{"formula": "Na3CrV2Se6", "sg": "C2/m, No. 12", "xc": "DFT-r2SCAN", "enthalpy of formation [eV/atom]": -1.1}
{"formula": "Zn2SnSb3", "sg": "Cc, No. 9", "xc": "r2SCAN+rVV10", "enthalpy of formation [eV/atom]": 0.0}
{"formula": "Cs2CeAs2O6", "sg": "C2/m, No. 12", "xc": "r2SCAN+rVV10", "enthalpy of formation [eV/atom]": -2.2}
{"formula": "Sc2NiPdC", "sg": "P4/mmm, No. 123", "xc": "DFT-r2SCAN", "enthalpy of formation [eV/atom]": -0.6}
{"formula": "Zr3Ir2Sn3", "sg": "P-62m", "xc": "DFT-r2SCAN", "enthalpy of formation [eV/atom]": -0.7}
{"formula": "Zr5TaRu4", "sg": "P4/mmm, No. 123", "xc": "DFT-r2SCAN", "enthalpy of formation [eV/atom]": -0.5}
{"formula": "SmCdB5O10", "sg": "P2_1/c, No. 14", "xc": "DFT-r2SCAN", "enthalpy of formation [eV/atom]": -2.7}
{"formula": "Pr2Nd2NBr2Cl3", "sg": "C2/m, No. 12", "xc": "r2SCAN+rVV10", "enthalpy of formation [eV/atom]": -2.1}